Calculated properties

* monoclinic Na2YScSeS3 [Pm]: r2SCAN meta-GGA low-frequency dielectric constant 14.2
* trigonal tristrontium dibismuthide (Sr3Bi2) [P-3m1]: HSE06 hybrid DFT (remark: without LO-TO splitting) highest optical phonon frequency at Γ 120 cm⁻¹
* monoclinic Mg3NCl2I [Pm]: r2SCAN meta-GGA computed direct band gap 2.867 eV
* triclinic Ba4Sn2SeS7 [P1]: DFT (PBEsol) (remark: doubtful) hole conductivity effective mass (directional harmonic mean) 0.555 m_0
* cubic Hf2MoAg [Fm-3m]: v2-sregTM mean density of states in a window of roughly ±0.2 eV centred on EF 0.711 states/eV per atom, average Fermi velocity 4.334 10⁵ m/s
* rhombohedral In2GaAl2N5 [R3m]: rev-vdW-DF2 computed band gap Eg 0.83 eV
* cubic NiZnTe [F-43m]: RPA@r²SCAN formation energy -0.24 eV atom⁻¹
* tetragonal Sc2MoAl5 [I4mm]: r2SCAN meta-GGA computed band gap Eg 0.00 eV
* trigonal BaPbWO6 [P312], at 2 GPa: r2SCAN meta-GGA computed direct band gap 1.825 eV
* tetragonal ScPtPd2 [P4/mmm], at 15 GPa: HSE06 hybrid DFT V/N 14.6 A^3/atom
* trigonal SrNi2F6 [P-31m]: r2SCAN meta-GGA largest atomic spin magnetic moment 1.757 μB
* monoclinic CaAu2SiSTe3 [Cm]: r²SCAN+D3(BJ)-ATM V/N 27.7 A^3/atom